Calculated properties

Formula & Space group & Case & Theory & Remark & Result \\
\hline
Ga7P3Sb4 & R3m & - & PBEsol & - & atomic volume 25 Å3/atom \\
Hf2ZrMoN4 & P3m1 & +2% biaxial strain in the (0001) plane & PBEsol & - & (0001) out-of-plane strain -1.468 % \\
ordered Ge$_{1.5}$Si$_{1.5}$N$_{4}$ & Imm2 & +2% (001) biaxial strain & PBEsol & - & energy difference ΔE with respect to the unstrained lattice 10.08 meV/atom; half-trace of the in-plane stress tensor (compression negative) 8.439 GPa \\
Ga1 In1 P1 Sb1 & P3m1 & -1.6% (0001) biaxial strain & PET-OMAD-S (machine-learned potential) & - & energy difference ΔE with respect to the unstrained lattice 3.790 meV/atom; half-trace of the in-plane stress tensor (compression negative) -1.417 GPa \\
W6CdPbSe6 & P-6 & - & LAK & doubtful: it includes the strain energy of another functional's geometry & ΔH$_{f}$ -0.2 eV per atom \\
As1 Cd2 Cl1 & P3m1 & - & PET-OMat-S (machine-learned potential) & - & lowest optical phonon frequency at Γ (imaginary shown as negative) 28.70 cm^-1 \\
InAlSb2 & P-4m2 & +2.4% uniaxial strain along [001], other dimensions held & r2SCAN & without LO-TO splitting & highest Γ-point phonon frequency 306 cm^-1 \\
F6 O4 Pb1 Zr3 & Fm$\bar{3}$m & at 16 GPa & PET-OMAD-S (machine-learned potential) & - & atomic volume 11 Å3/atom \\
Br1 Ni2 P1 & P$\bar{4}$m2 & - & PET-OMat-S (machine-learned potential) & - & atomic volume 18 Å3/atom \\
Li1 Mo2 Na1 O4 & C2/m & under biaxial strain of +1.6% in the (100) plane, other dimensions fixed & PBE & doubtful & density of states within about 0.2 eV of the Fermi energy 0.121 states/eV per atom \\
stannous fluoride & P4$_{1}$2$_{1}$2 & uniaxial [100] strain of +0.8% & HSE06 & doubtful: it includes the strain energy of another functional's geometry & energy difference ΔE with respect to the unstrained lattice 0.207 meV/atom \\
ZrNbN2 & P-6m2 & +4.5% uniaxial strain along [11-20] & PET-OMat-S (machine-learned potential) & - & lowest optical phonon frequency at Γ (imaginary shown as negative) 138.1 cm^-1 \\
ordered Hf$_{0.5}$Ti$_{0.5}$O$_{2}$ & Pmmn & at 8 GPa & optB88-vdW & - & electron band mass 0.94 mₑ \\
Hf1 Se4 Sn1 & P$\bar{4}$m2 & at 2 GPa & PBEsol & - & density of states within about 0.2 eV of the Fermi energy 0.196 states/eV per atom \\
zirconium silicon selenide & P4/nmm & - & PBEsol & - & ΔH$_{f}$ -1.2 eV per atom \\
ordered In$_{0.5}$Ga$_{0.5}$Se & P4/mmm & +3% (001) biaxial strain & PBEsol & - & density of states within about 0.2 eV of the Fermi energy 0.401 states/eV per atom; half-trace of the in-plane stress tensor (compression negative) 2.512 GPa \\